Computed values

AlN, Al-site Li (LiAl), charge +1, spin 3/2, about C3v symmetry, nucleus: N with 4 Al at 1.88 to 1.90 Å, 2.93 Å from the atom with the most spin, mean of 6 alike / r2SCAN on HSE06 geometries (remark: in a test radical the isotropic part was over 25% off the all-electron value) / ¹⁴N isotropic hyperfine coupling constant: 1.12 MHz / ¹⁴N dipolar HFCC A_dip (A∥ = A_iso + 2A_dip): 0.96 MHz
c-BN, B-site Si (SiB), charge 0, spin 1/2, about C3v symmetry, nucleus: N with 4 B at 1.57 Å, 4.67 Å from the atom with the most spin / r2SCAN on HSE06 geometries (remark: this charge is never the stable one; the cell is far too small for this state; in a test radical the isotropic part was over 25% off the all-electron value) / ¹⁴N isotropic hyperfine coupling constant: 13.5 MHz / ¹⁴N dipolar HFCC A_dip (A∥ = A_iso + 2A_dip): 0.02 MHz
wurtzite GaN (P63mc), Pt on Ga's site, charge +2, spin 1/2, about Cs symmetry, nucleus: N with 3 Ga at 1.97 to 2.02 Å and 1 Pt at 1.98 Å, 1.98 Å from the atom with the most spin, mean of 2 alike / DD-PBE0 on HSE06 geometries / ¹⁴N isotropic hyperfine coupling constant: 15.8 MHz / ¹⁴N dipolar HFCC A_dip (A∥ = A_iso + 2A_dip): 10.4 MHz / e²Qq/h (¹⁴N): 2.33 MHz / N↑ − N↓ in the atom's Voronoi cell: 0.189 electrons